At the PBE0-D3(BJ)/SMD//B3LYP-D4 level, Ge–Si bond cleavage in Ge(OH)3-SiH3 (a cluster model of SiGe) by HF together with H3O⁺ in aqueous solution (3 additional explicit water molecules, 1 M preassociated etchant, alternative associative pathway, not the lowest path found) (remark: this method missed its lab check; ωB97M-V's barriers for Ge and SiGe are far above those from measured etch rates) shows a ΔG‡ at 25 °C (maximum rise in G from the reactants or any prior minimum) of 193.4 kJ mol⁻¹.
According to LC-ωPBE-D3(BJ)/SMD//B3LYP-D4, the aqueous cleavage of the Si-N bond of Si(OH)F2-NHSiH3 (a cluster model of silicon nitride) by H2PO4⁻ (3 further explicit waters, etchant at 1 mol/L, associative path) (remark: this method missed its lab check; ωB97M-V's Si-N barriers are far below those from measured etch rates) has a ΔG‡ at 25 °C (maximum rise in G from the reactants or any prior minimum) of 21.3 kJ mol⁻¹ and a per-bond log10 TST rate (rate in s⁻¹) for 1 M etchant at T = 25 °C of 9.1.
At the r2SCAN-D4/SMD//B3LYP-D4 level, the aqueous cleavage of the Si-O bond of Si(OH)-O at a corner of the cage Si4O6, whose other corners bear H (a cluster model of SiO2) by water (helped by H3PO4) (1 M etchant, 3 more waters treated explicitly, associative channel) (remark: this method missed its lab check) shows a ΔG‡ at 25 °C (maximum rise in G from the reactants or any prior minimum) of 53.0 kJ mol⁻¹ and a per-bond log10 TST rate (rate in s⁻¹) for 1 M etchant at T = 25 °C of 3.5.
According to DLPNO-CCSD(T)/CBS//B3LYP-D4 plus ωB97M-V/SMD solvation, the aqueous cleavage of the Si-Si bond of SiF3-SiH2F (a cluster model of silicon) by F⁻ (3 further explicit waters, etchant at 1 mol/L, associative path) (remark: this method missed its lab check; rough, as its top isn't a saddle) has a ΔG‡ at 25 °C (maximum rise in G from the reactants or any prior minimum) of 81.8 kJ mol⁻¹ and a per-bond log10 TST rate (rate in s⁻¹) for 1 M etchant at T = 25 °C of -1.5.
At the r2SCAN-D4/SMD//B3LYP-D4 level, aqueous Si-O scission with F⁻ as the etching species (Si(OH)2F-OSiH3 cluster for SiO2) (1 M etchant, 6 more waters treated explicitly, associative channel) (remark: this method missed its lab check) shows a ΔG‡ at 25 °C (maximum rise in G from the reactants or any prior minimum) of 51.7 kJ mol⁻¹ and a per-bond log10 TST rate (rate in s⁻¹) for 1 M etchant at T = 25 °C of 3.7.
According to ωB97M-V/C-PCM//B3LYP-D4, the aqueous cleavage of the Ta-O bond of TaO(OH)2-OTaO(OH)2 (a cluster model of Ta2O5) by HF (1 further explicit water, etchant at 1 mol/L, a path on which the metal first binds the new group) (remark: this method missed its lab check; the metal has fewer neighbors than in many solids, so may react far more easily than its film; the metal may hold too few waters; ωB97M-V's barriers on metals are below measured ones; forms with a further bridge, which can be much lower, were left out) has a ΔG‡ at 25 °C (maximum rise in G from the reactants or any prior minimum) of 78.8 kJ mol⁻¹ and a per-bond log10 TST rate (rate in s⁻¹) for 1 M etchant at T = 25 °C of -1.0.
According to ωB97M-V/SMD//B3LYP-D4, the aqueous cleavage of the Ge-Si bond of Ge(SiH3)(OH)F-SiH3 (a cluster model of SiGe) by F⁻ (3 further explicit waters, etchant at 1 mol/L, associative path) (remark: this method missed its lab check; B3LYP-D4 and ωB97M-V disagree, so the saddle may be misplaced; ωB97M-V's barriers for Ge and SiGe are far above those from measured etch rates) has a ΔG‡ at 25 °C (maximum rise in G from the reactants or any prior minimum) of 126.8 kJ mol⁻¹, a per-bond log10 TST rate (rate in s⁻¹) for 1 M etchant at T = 25 °C of -9.4 and a log10 of the dilute-limit bimolecular TST rate constant per bond in M⁻¹ s⁻¹ at 25 °C of -9.4.
According to ωB97M-V/C-PCM//B3LYP-D4, hydrolytic cleavage of the silicon–nitrogen bond of the SiCN model compound SiF3-N(CH3)SiH3 by H3O⁺ in aqueous acid (3 added explicit waters, c(etchant) = 1 mol/L, associative path instead of the lowest path located) (remark: this method missed its lab check; rough, as a constrained structure stands in for a saddle; ωB97M-V's Si-N barriers are far below those from measured etch rates) has a ΔG‡ at 25 °C (maximum rise in G from the reactants or any prior minimum) of 75.5 kJ mol⁻¹.
According to DLPNO-CCSD(T)/CBS//B3LYP-D4 plus ωB97M-V/SMD solvation, Si–Br bond scission via acid hydrolysis with H3O⁺(aq) in the post-halogen-etch silicon model cluster Si(SiH3)3–Br (+1 explicit H2O, [etchant] = 1 M, associative route) (remark: this method missed its lab check; rough, as its top isn't a saddle; with so few waters the barrier may be far off) has a ΔG‡ at 25 °C (maximum rise in G from the reactants or any prior minimum) of 124.4 kJ mol⁻¹ and a per-bond log10 TST rate (rate in s⁻¹) for 1 M etchant at T = 25 °C of -9.0.
At the LC-ωPBE-D3(BJ)/SMD//B3LYP-D4 level, the Si(OH)F-Si + ClO⁻ reaction (aqueous Si-Si oxidation, Si(100) modeled as an edge of the H-terminated Si10 cage) (3 extra explicit H2O, [etchant] = 1 M, multistep oxidation pathway) (remark: this method missed its lab check; rough, as its top isn't a saddle; only the oxidant's O transfer was searched, and its Cl transfer may be much faster) shows a ΔG‡ at 25 °C (maximum rise in G from the reactants or any prior minimum) of 38.2 kJ mol⁻¹ and a per-bond log10 TST rate (rate in s⁻¹) for 1 M etchant at T = 25 °C of 6.1.
At the LC-ωPBE-D3(BJ)/SMD//B3LYP-D4 level, the aqueous cleavage of the Si-O bond of Si(CH3)(OH)2-OSiH3 (a cluster model of a low-k organosilicate) by acid hydrolysis with H3O⁺ (1 further explicit water, etchant at 1 mol/L, associative path) (remark: this method missed its lab check; with so few waters the barrier may be far off) shows a ΔG‡ at 25 °C (maximum rise in G from the reactants or any prior minimum) of 81.0 kJ mol⁻¹ and a per-bond log10 TST rate (rate in s⁻¹) for 1 M etchant at T = 25 °C of -1.4.
At the LC-ωPBE-D3(BJ)/SMD//B3LYP-D4 level, aqueous-phase scission of the silicon–germanium bond in SiH2(GeH3)-GeH3 (a molecular model for SiGe) by HF (6 added explicit waters, c(etchant) = 1 mol/L, associative path instead of the lowest path located) (remark: this method missed its lab check; ωB97M-V's barriers for Ge and SiGe are far above those from measured etch rates) shows a ΔG‡ at 25 °C (maximum rise in G from the reactants or any prior minimum) of 104.8 kJ mol⁻¹.
At the ωB97M-V/SMD//B3LYP-D4 level, Si–Ge bond cleavage in Si(OH)F2-GeH3 (a cluster model of SiGe) by HF2⁻ in aqueous solution (3 added explicit waters, c(etchant) = 1 mol/L, associative path instead of the lowest path located) (remark: this method missed its lab check; ωB97M-V's barriers for Ge and SiGe are far above those from measured etch rates) shows a ΔG‡ at 25 °C (maximum rise in G from the reactants or any prior minimum) of 50.5 kJ mol⁻¹.
At the r2SCAN-D4/SMD//B3LYP-D4 level, the aqueous cleavage of the Si-Si bond of SiH2(OH)-SiH3 (a cluster model of silicon) by OH⁻ with N(CH3)4⁺ (3 further explicit waters, etchant at 1 mol/L, its parts already together, associative path) (remark: this method missed its lab check) shows a ΔG‡ at 25 °C (maximum rise in G from the reactants or any prior minimum) of 56.6 kJ mol⁻¹ and a log10 of the Eyring rate constant per bond (s⁻¹) at 25 °C and 1 M preassociated etchant of 2.9.
According to LC-ωPBE-D3(BJ)/SMD//B3LYP-D4, Ge–O bond cleavage in Ge(OGeH3)2(OH)-OGeH3 (a cluster model of GeO2) by HF together with H3O⁺ in aqueous solution (3 additional explicit water molecules, 1 M preassociated etchant, alternative associative pathway, not the lowest path found) (remark: this method missed its lab check) has a ΔG‡ at 25 °C (maximum rise in G from the reactants or any prior minimum) of 42.9 kJ mol⁻¹.
At the PBE0-D3(BJ)/SMD//B3LYP-D4 level, the breaking of the Si-N bond of Si(OSiH3)(NH2)2-NHSiH3 by HF together with H3PO4 in water (silicon oxynitride cluster model) (3 additional explicit water molecules, 1 M preassociated etchant, alternative associative pathway, not the lowest path found) (remark: this method missed its lab check; ωB97M-V's Si-N barriers are far below those from measured etch rates) shows a ΔG‡ at 25 °C (maximum rise in G from the reactants or any prior minimum) of 47.4 kJ mol⁻¹.